Computed values

At the r2SCAN+rVV10 level, a single Ru adatom at a square-microfaceted A step of Ru(0001) whose edge has Al in every third site (remark: this method missed its lab check on barriers; the slab's magnetism may be an artefact; the added element's arrangement is assumed) shows a migration barrier on the upper terrace, by hopping of 0.547 eV, an Ea for hopping along the step foot of 1.267 eV, an energy barrier for an adatom at the upper step edge to hop down to the lower terrace of 0.977 eV, an ES barrier for descent by hopping, E_saddle(step) − E_saddle(terrace) of 0.643 eV, an exchange barrier for interlayer transport down the step, measured from the upper-edge site of 0.426 eV and an excess energy of the exchange-descent transition state over the terrace-diffusion transition state of 0.092 eV.
According to RPBE, a homoepitaxial Cu adatom at a close-packed step of Cu(100), Mg solute atoms sitting in every other site of the step edge (remark: the same calculation in r2SCAN+rVV10 missed its lab check on barriers; the adatom is metastable, as it's lower once it enters or rearranges the surface; the added element's arrangement is assumed) has a migration barrier on the upper terrace, by hopping of 0.519 eV, an Ea for hopping along the step foot of 0.438 eV, an energy barrier for an adatom at the upper step edge to hop down to the lower terrace of 0.528 eV, an ES barrier for descent by hopping, E_saddle(step) − E_saddle(terrace) of 0.058 eV, an exchange barrier for interlayer transport down the step, measured from the upper-edge site of 0.273 eV and an excess energy of the exchange-descent transition state over the terrace-diffusion transition state of -0.198 eV.
According to RPBE, Pd/W(110), single adatom at a close-packed step (remark: the same calculation in r2SCAN+rVV10 missed its lab check on barriers) has a migration barrier on the upper terrace, by hopping of 0.443 eV, an Ea for hopping along the step foot of 0.281 eV, an energy barrier for an adatom at the upper step edge to hop down to the lower terrace of 0.620 eV and an ES barrier for descent by hopping, E_saddle(step) − E_saddle(terrace) of 0.289 eV.
According to r2SCAN+rVV10, one Rh adatom at the A step of Ir(111), the step with a square microfacet (remark: this method missed its lab check on barriers) has a migration barrier on the upper terrace, by hopping of 0.211 eV, an Ea for hopping along the step foot of 0.983 eV, an energy barrier for an adatom at the upper step edge to hop down to the lower terrace of 0.544 eV, an ES barrier for descent by hopping, E_saddle(step) − E_saddle(terrace) of 0.077 eV, an exchange barrier for interlayer transport down the step, measured from the upper-edge site of 0.752 eV and an excess energy of the exchange-descent transition state over the terrace-diffusion transition state of 0.284 eV.
According to r2SCAN+rVV10, a single Rh adatom at a B-type step on Rh(111) with Zn in every other edge site (remark: this method missed its lab check on barriers; the adatom is metastable, as it's lower once it enters or rearranges the surface; the slab's magnetism may be an artefact; the added element's arrangement is assumed) has a migration barrier on the upper terrace, by hopping of 0.208 eV, an Ea for hopping along the step foot of 0.544 eV, an energy barrier for an adatom at the upper step edge to hop down to the lower terrace of 0.894 eV, an ES barrier for descent by hopping, E_saddle(step) − E_saddle(terrace) of 0.763 eV, an exchange barrier for interlayer transport down the step, measured from the upper-edge site of 0.243 eV and an excess energy of the exchange-descent transition state over the terrace-diffusion transition state of 0.112 eV.
At the r2SCAN+rVV10 level, a lone Ag adatom at a B-type step edge on the Ag(111) surface (remark: this method missed its lab check on barriers) shows a migration barrier on the upper terrace, by hopping of 0.057 eV, an Ea for hopping along the step foot of 0.322 eV, an energy barrier for an adatom at the upper step edge to hop down to the lower terrace of 0.391 eV, an ES barrier for descent by hopping, E_saddle(step) − E_saddle(terrace) of 0.339 eV, an exchange barrier for interlayer transport down the step, measured from the upper-edge site of 0.172 eV and an excess energy of the exchange-descent transition state over the terrace-diffusion transition state of 0.119 eV.
At the PBEsol level, a homoepitaxial Mo adatom at a close-packed step of Mo(110), Ni solute atoms sitting in every other site of the step edge (remark: the same calculation in r2SCAN+rVV10 missed its lab check on barriers; the adatom is metastable, as it's lower once it enters or rearranges the surface; the added element's arrangement is assumed) shows a migration barrier on the upper terrace, by hopping of 0.700 eV, an Ea for hopping along the step foot of 0.685 eV, an energy barrier for an adatom at the upper step edge to hop down to the lower terrace of 1.232 eV, an ES barrier for descent by hopping, E_saddle(step) − E_saddle(terrace) of 1.062 eV, an exchange barrier for interlayer transport down the step, measured from the upper-edge site of 0.182 eV and an excess energy of the exchange-descent transition state over the terrace-diffusion transition state of 0.012 eV.
At the PBEsol level, Ru/Ta(110), single adatom at a close-packed step (remark: the same calculation in r2SCAN+rVV10 missed its lab check on barriers) shows a migration barrier on the upper terrace, by hopping of 0.636 eV, an Ea for hopping along the step foot of 0.569 eV, an energy barrier for an adatom at the upper step edge to hop down to the lower terrace of 1.856 eV, an ES barrier for descent by hopping, E_saddle(step) − E_saddle(terrace) of 1.165 eV, an exchange barrier for interlayer transport down the step, measured from the upper-edge site of 0.710 eV and an excess energy of the exchange-descent transition state over the terrace-diffusion transition state of 0.019 eV.